DFT results

Task: estimate the MACE-MPA-0+D3(BJ) (machine-learned potential) result for Ca2SnPbO6 in Fm-3m.
Answer: lowest q = 0 optical phonon frequency ν_opt (minus sign if imaginary) -252.8 cm-1

Task: estimate the MACE-MPA-0 (machine-learned potential) result for HfNbO4 in Pmmn.
Answer: lowest q = 0 optical phonon frequency ν_opt (minus sign if imaginary) -137.4 cm-1

Q: What does PET-OMat-S (machine-learned potential) give for MnCoPtNi in Pmmm?
A: The lowest q = 0 optical phonon frequency ν_opt (minus sign if imaginary) is 143.6 cm-1.

Q: What does GGA-PBEsol give for CdMgTe2 in P3m1 (biaxially strained by +0.8% in the (0001) plane)?
A: The lowest q = 0 optical phonon frequency ν_opt (minus sign if imaginary) is 31.36 cm-1.

Task: estimate the r²SCAN result for TiTaN2 in P-3m1.
Answer: lowest q = 0 optical phonon frequency ν_opt (minus sign if imaginary) 192.3 cm-1

Task: estimate the SevenNet-l3i5 (machine-learned potential) result for Au2AgGa in P-6m2 (remark: doubtful: it relaxed to a cell whose proportions differ from the given one's by over 8%).
Answer: lowest q = 0 optical phonon frequency ν_opt (minus sign if imaginary) 44.77 cm-1

Q: What does PET-MAD-S 1.6 (machine-learned potential) give for HfZrCN in P3m1?
A: The lowest q = 0 optical phonon frequency ν_opt (minus sign if imaginary) is 151.3 cm-1.

Task: estimate the GGA-PBEsol result for rock-salt LaSb in Fm-3m (+1.5% biaxial strain in the (001) plane).
Answer: lowest q = 0 optical phonon frequency ν_opt (minus sign if imaginary) 118.2 cm-1

Task: estimate the BLYP result for AlB2-type MoB2 ((0001) biaxial strain, ε∥ = -3%, ε⊥ = 0).
Answer: lowest q = 0 optical phonon frequency ν_opt (minus sign if imaginary) 278.7 cm-1

Task: estimate the PET-OMat-S+D3(BJ) (machine-learned potential) result for Al2AsSb in R3m (biaxially strained by -0.8% in the (0001) plane).
Answer: lowest q = 0 optical phonon frequency ν_opt (minus sign if imaginary) 53.91 cm-1

Q: What does GGA-PBE give for ScHF in F-43m?
A: The lowest q = 0 optical phonon frequency ν_opt (minus sign if imaginary) is 313.5 cm-1.

Q: What does GGA-PBEsol give for Li2IrCd in F-43m?
A: The lowest q = 0 optical phonon frequency ν_opt (minus sign if imaginary) is 142.7 cm-1.

Task: estimate the PET-OMat-S (machine-learned potential) result for AuCuInBi in P3m1.
Answer: lowest q = 0 optical phonon frequency ν_opt (minus sign if imaginary) 69.12 cm-1

Q: What does GGA-PBE give for InGaP2 in Pmn21?
A: The lowest q = 0 optical phonon frequency ν_opt (minus sign if imaginary) is 63.31 cm-1.

Task: estimate the DFT-LDA result for Ba2BiTaO6 in I4/m (+2.4% uniaxial strain along [001]).
Answer: lowest q = 0 optical phonon frequency ν_opt (minus sign if imaginary) 48.38 cm-1

Q: What does PET-OMAD-S (machine-learned potential) give for WTiO4 in Cmmm?
A: The lowest q = 0 optical phonon frequency ν_opt (minus sign if imaginary) is 106.2 cm-1.

Q: What does GGA-PBEsol give for Ni2In-type BaH2?
A: The lowest q = 0 optical phonon frequency ν_opt (minus sign if imaginary) is 80.24 cm-1 and the mean electronic dielectric constant ε∞ is 5.489.

Task: estimate the GGA-PBE result for GaAlP2 in P-4m2.
Answer: lowest q = 0 optical phonon frequency ν_opt (minus sign if imaginary) 122.7 cm-1, mean electronic dielectric constant ε∞ 9.345 and isotropically averaged refractive index n(λ → ∞) 3.057

Q: What does PET-OMAD-S (machine-learned potential) give for GeSi9C2 in Cm?
A: The lowest q = 0 optical phonon frequency ν_opt (minus sign if imaginary) is 74.48 cm-1.

Q: What does PBE+D3(BJ) give for Zn2STe in P3m1?
A: The lowest q = 0 optical phonon frequency ν_opt (minus sign if imaginary) is 45.67 cm-1.

Task: estimate the CHGNet 0.3.0 (machine-learned potential) result for beta-MoGe2 in I4/mmm (biaxially strained by +1% in the (001) plane).
Answer: lowest q = 0 optical phonon frequency ν_opt (minus sign if imaginary) -27.83 cm-1

Q: What does PET-OMat-S (machine-learned potential) give for In3AlN4 in Cm?
A: The lowest q = 0 optical phonon frequency ν_opt (minus sign if imaginary) is 90.44 cm-1.

Task: estimate the DFT-LDA result for K2AgBr3 in P-3m1.
Answer: lowest q = 0 optical phonon frequency ν_opt (minus sign if imaginary) 59.87 cm-1

Q: What does SevenNet-l3i5 (machine-learned potential) give for PtNi2Sn in Fm-3m?
A: The lowest q = 0 optical phonon frequency ν_opt (minus sign if imaginary) is 108.3 cm-1.